bare Mo(110), surface Mo atom (bonded to 10 Mo, and to 2 F of the adsorbate; level with the adsorbate-free surface's top heavy atom; one of 2 alike) beside the adsorbed product of the step WF4* → WF3* + F* (earlier: WF6 dissociates at its bond to F, then the fragment gives F to the face), coverage 0.89 per nm²; PBEsol ΔSCF on r²SCAN+rVV10 geometries (remark: its lab check passed, but had no case like this; the product may have lower forms); Mo 3d5/2 BE (vs. EF, one-point calibration to experiment): 227.98 eV; Mo 3d5/2 core-level shift with respect to the substrate line: 0.09 eV